Task: estimate the r2SCAN+rVV10 shifted to the HSE06 gap result for K3 Se8 Tb3 Th1 (space group R-3m, No. 166) (remark: 4f levels left out).
Answer: onset of direct absorption at 1 per μm 3.21 eV, calculated onset above band gap 0.46 eV, onset of direct absorption at 10 per μm 3.44 eV, direct absorption at 589 nm 0.00 per μm and efficiency of an ideal solar cell 0.5 μm thick by direct absorption 2.5 %

Q: What does r2SCAN shifted to the HSE06 gap give for Be1 F4 H4 Li1 N1 (space group Pna2_1, No. 33)?
A: The onset of direct absorption at 1 per μm is 9.50 eV, the calculated onset above band gap is 0.40 eV, the onset of direct absorption at 10 per μm is 10.03 eV, the direct absorption at 589 nm is 0.00 per μm and the efficiency of an ideal solar cell 0.5 μm thick by direct absorption is 0.0 %.

Q: What does r2SCAN+rVV10 shifted to the HSE06 gap give for C14H20CoN10O8 (space group P-1, No. 2)?
A: The onset of direct absorption at 1 per μm is 6.07 eV, the calculated onset above band gap is 1.58 eV, the onset of direct absorption at 10 per μm is 6.58 eV, the direct absorption at 589 nm is 0.00 per μm and the efficiency of an ideal solar cell 0.5 μm thick by direct absorption is 0.0 %.

Task: estimate the r2SCAN shifted to the HSE06 gap result for Dy4O4(BO3)Cl (space group P21/c) (remark: 4f levels left out).
Answer: onset of direct absorption at 1 per μm 6.58 eV, calculated onset above band gap 0.18 eV, onset of direct absorption at 10 per μm 7.15 eV, direct absorption at 589 nm 0.00 per μm and efficiency of an ideal solar cell 0.5 μm thick by direct absorption 0.0 %